At the rev-vdW-DF2 level, Rh(Me-amd)(CO)2 adsorbed on Rh(111) precovered with 5.1 C2H5 per nm² (1.57 nm² cell, Me-amd: N,N'-dimethylacetamidinate) (remark: a ligand is bound by another atom than usual) shows a Rh–O bond length in the adsorbate of 2.11 Å and a longest C-O bond length in the adsorbate of 1.26 Å.